DFT results

crystal & symmetry & system & functional & remark & result \\
\hline
Au$_{2}$KRbC$_{4}$ & #139 & - & DFT (r2SCAN) & - & theoretical band-gap energy 2.17 eV \\
ZnCuCl$_{3}$ & #36 & - & HSE06+D3(BJ) & - & theoretical band-gap energy 3.24 eV \\
cinnabar (HgS) & P3221 & -1.6% biaxial strain in the (11-20) plane & rVV10 & - & lowest ω$_{opt}$(Γ) (< 0 if imaginary) 36.41 cm^-1 \\
Te$_{2}$As$_{2}$S & #166 & at 2 GPa & rev-vdW-DF2 & - & cell volume per atom 24.4 Å³ per atom \\
AlSr$_{3}$O & #221 & - & DFT (PBEsol) & - & average DOS within approximately ±0.2 eV of the Fermi level 1.023 states/eV per atom; G$_{Hill}$ 19.57 GPa; E$_{VRH}$ 51.00 GPa; elastic stiffness constant C$_{11}$ 54.91 GPa; elastic stiffness constant C$_{12}$ 37.23 GPa; elastic stiffness constant C$_{44}$ 33.05 GPa \\
B2 CoAl & Pm-3m & +1.5% shear strain between [001] and [110] & PBEsol+DMFT & - & highest long-lived on-site d-electron moment in the paramagnetic (PM) phase 0.144 Bohr magnetons; max. instantaneous d moment 1.314 Bohr magnetons; effective mass enhancement 1.381 \\
NbAu2Zn3 & P4/mmm & - & PET-OMat-S (machine-learned potential) & - & bulk elastic modulus 122 GPa \\
NiCoIr$_{2}$ & #12 & under uniaxial strain of -0.75% in the [100] direction & DFT (r2SCAN) & - & cell volume per atom 12.8 Å³ per atom \\
GaIn$_{3}$Se$_{4}$ & #160 & - & r2SCAN+D3(BJ) & - & lowest ω$_{opt}$(Γ) (< 0 if imaginary) 17.37 cm^-1 \\
Hf$_{2}$B$_{3}$C & #44 & - & r2SCAN+SOC & - & theoretical band-gap energy 0.00 eV \\
Zr2MoPd & P4/mmm & on the lattice of Ta2MoPd & DFT (r2SCAN) & - & ρλ figure of merit for basal-plane transport 13.11 10⁻¹⁶ Ω m²; ρ × λ parallel to the c axis 13.93 10⁻¹⁶ Ω m² \\
AlGa$_{2}$In$_{2}$Sb$_{5}$ & #119 & - & DFT (PBEsol) & without LO-TO splitting & highest-frequency Γ mode without LO–TO splitting 315 cm^-1 \\
Zr$_{2}$S$_{2}$SeTe & #156 & (0001)-plane biaxial strain: +0.5% & r2SCAN+D3(BJ) & - & strain perpendicular to the (0001) plane -0.280 % \\
GaAlSSe2 & Cc & -1.5% biaxial strain in the (001) plane & hybrid DFT (HSE06) & - & cell volume per atom 23.8 Å³ per atom \\
IrLiRb$_{2}$I$_{5}$Br & #8 & - & DFT (PBEsol) & - & cell volume per atom 35.9 Å³ per atom \\
orthorhombic CsPbBr3 & Pnma & -0.8% uniaxial strain along [010] & DD-r2SCANH & - & theoretical minimum direct band gap 4.914 eV \\